First-principles data

- Ca₄TeS₃ [P2₁/m]: r2SCAN+rVV10 shear modulus of elasticity 38 GPa, modulus of elasticity 94 GPa
- ThMgCo₂ [Pmma]: DFT-r2SCAN calculated bandgap 0.00 eV
- (112)-oriented β-mercuric chromate surface, slab: large: DFT-r2SCAN energy of adsorption of H₂O using the density functional chosen for this attempt -0.66 eV, energy of adsorption of NH₃ using the density functional chosen for this attempt -1.14 eV, adsorption energy difference (H₂O minus NH₃) with the functional used in the calculation 0.49 eV
- rock salt scandium nitride: DFT-PBEsol heat of formation -2.07 eV/atom; vs expt.: formation enthalpy -297.9 kJ/mol (NaCl type, 298 K)
- La5Ni2PtGa2Si3BrF [R3m]: r2SCAN+rVV10 (remark: the magnetic order is undecided) magnetization M 0.02 μ_B/atom
- YBi₃O₉ [P3̄1m]: r2SCAN+rVV10 heat of formation -1.40 eV/atom
- LiLa₇Ni₈O₁₆(O₂)₈ [P1]: DFT-HSE06 heat of formation -1.64 eV/atom
- elpasolite Cs₂NaLuCl₆ [Fm3̄m]: r2SCAN+rVV10 volume per atom 29.4 Å3/atom
- Sn4B2O11 [P2/c]: DFT-r2SCAN compression modulus 173 GPa
- SrAlSbO [P6₃mc]: r2SCAN+rVV10 magnetization M 0.00 μ_B/atom
- NbSb3O8 [Pc]: DFT-r2SCAN theoretical density 6.06 g/cc, formation energy with respect to competing phases 4 meV/atom, cohesive energy Ec 4.93 eV/atom
- SrGeO2(OH)2 [Fdd2]: DFT-r2SCAN volume per atom 11.6 Å3/atom